DFT results

Q: What does r²SCAN give for ordered Mg0.25Cd0.5Zn0.25Te (P-4m2)?
A: The ΔHf is -0.68 eV/atom.

Task: estimate the r2SCAN+U result for V15Mg7LiAsO32 (P1).
Answer: volume per atom 10.6 Å^3/atom

Task: estimate the r2SCAN+rVV10 result for GaTlTe2 (I4/mcm).
Answer: magnetic moment 0.00 Bohr magnetons per atom

Q: What does r²SCAN give for W3CuBi3TeO16 (P1)?
A: The volume per atom is 13.8 Å^3/atom.

Task: estimate the r²SCAN result for VTiMgO4 (P4122).
Answer: compression modulus 173 GPa

Task: estimate the r²SCAN result for the (100) face of Sr2P7I (P213).
Answer: surface formation energy 0.31 J m-2

Task: estimate the G0W0@r2SCAN result for MgPb2CaTe2O12 (P-3).
Answer: calculated Eg^QP (G₀W₀) 3.59 eV

Task: estimate the r2SCAN+U result for Ni2La2O5 (C2/c).
Answer: volume per atom 12.7 Å^3/atom

Task: estimate the r2SCAN+U result for triclinic NiBiO3.
Answer: ΔHf -1.19 eV/atom

Task: estimate the r²SCAN result for ReNbBaO7 (R-3).
Answer: ΔHf -2.57 eV/atom

Q: What does G0W0@r2SCAN give for R-Nb2O5?
A: The calculated Eg^QP (G₀W₀) is 3.93 eV.
As measured, Nb2O5 (amorphous) has a band gap of 3.4 eV.

Q: What does HSE give for BaBAsO5 (P3121)?
A: The calculated smallest direct band-gap energy Eg,dir is 5.82 eV and the calculated Eg^SOC is 5.82 eV.

Task: estimate the r2SCAN+rVV10 result for ordered K0.5Na0.5Nd2Co2Si2 (P4mm).
Answer: area-averaged γ of the equilibrium crystal shape (ECS) 0.63 J m-2, dominant facet family's share of the equilibrium crystal shape (ECS) area 63 %, ECS flatness 3.51, elongation of the Wulff shape 1, degree of sphericity of the equilibrium crystal habit 0.71 and 5 nm particle formation energy -0.375 eV/atom

Task: estimate the r2SCAN+U result for VFeSi2O6 (Pna21).
Answer: magnetic moment 0.00 Bohr magnetons per atom

Task: estimate the r²SCAN result for ordered YbZr0.75Ti0.25O3 (P-1).
Answer: volume per atom 12.5 Å^3/atom

Task: estimate the r2SCAN+rVV10 result for ScRbTe2 (R-3m) (elements: metals).
Answer: lowest energy change on exchanging the positions of two dissimilar atoms 3.71 eV

Task: estimate the HSE result for TaLaCaSrO6 (P21).
Answer: calculated energy band gap 5.88 eV

Q: What does r²SCAN give for isomertieite (Pd11Sb2As2)?
A: The mass per unit volume is 10.93 g/cm3, the ΔE vs. competing phases is -20 meV atom⁻¹, the cohesive energy (E_coh) is 4.16 eV/atom and the total DOS at the Fermi energy is 0.48 per eV per atom.

Task: estimate the r²SCAN result for SrCa2Te2I2 (R-3m).
Answer: mass per unit volume 4.16 g/cm3, ΔE vs. competing phases 11 meV atom⁻¹ and cohesive energy (E_coh) 3.79 eV/atom

Q: What does r²SCAN give for ZrMgSc2As4 (I4/mmm)?
A: The rigidity modulus is 57 GPa and the Young modulus is 141 GPa.

Q: What does r²SCAN give for Ga8Pt5Cs (P4/mmm)?
A: The rigidity modulus is 14 GPa and the Young modulus is 39 GPa.

Q: What does r²SCAN give for W3TeS5 (C2/m)?
A: The mass per unit volume is 7.49 g/cm3, the ΔE vs. competing phases is 22 meV atom⁻¹ and the cohesive energy (E_coh) is 5.29 eV/atom.

Task: estimate the r2SCAN+D4 result for Ra2P (I4/mmm).
Answer: mass per unit volume 6.73 g/cm3, ΔE vs. competing phases 133 meV atom⁻¹ and total DOS at the Fermi energy 0.53 per eV per atom

Q: What does r2SCAN+rVV10 give for the (001) face of NbAu2AgTe4 (P-42m)?
A: The surface formation energy is 0.43 J m-2.

Q: What does r2SCAN+rVV10 give for Zr2S (P63/mmc)?
A: The ΔHf is -1.25 eV/atom.

Q: What does r²SCAN give for FeNb2B2 (P4/mbm)?
A: The compression modulus is 247 GPa.

Task: estimate the r2SCAN+rVV10 result for Ba3NiScSiO4 (P4/nmm).
Answer: compression modulus 88 GPa

Q: What does r²SCAN give for NiW2P4 (R-3m)?
A: The volume per atom is 14.8 Å^3/atom.

Q: What does a learned potential, on a structure that the potential relaxed and DFT didn't give for CaGeB2O6 (C2/c)?
A: The MLIP-relaxed volume (no DFT relaxation) is 8.55 Å^3/atom, the E_f (MLIP energy and geometry, not DFT-relaxed) is -2.652 eV/atom and the energy relative to competing phases from a machine-learning potential, on a geometry optimized with the potential but not with DFT is 104 meV atom⁻¹.

Q: What does r²SCAN give for the (100) surface of AgInGeS4 (Pna21)?
A: The surface formation energy is 0.39 J m-2.

Task: estimate the r2SCAN+rVV10 result for Ag2GeTeO6 (R3).
Answer: compression modulus 124 GPa

Task: estimate the G0W0@r2SCAN result for Ba2BeSiO2N2 (C2/m).
Answer: calculated Eg^QP (G₀W₀) 4.66 eV